First-principles data

an optimally tuned hybrid (PBE-based, with a spin-orbit correction) run on ZnMgCaAs2 (space group P2/m) finished: min. direct gap minus E_g (optimally tuned hybrid DFT) = 0.11 eV
r2SCAN run on ScEuNa2O4 (space group R-3m) finished: E_form = -2.78 eV per atom
HSE06 run on MnKTe2 (space group I-4m2) finished: calculated bandgap = 0.00 eV
HSE06 run on SnCs2I2Cl2 (space group I4/mmm) finished: E_form = -1.47 eV per atom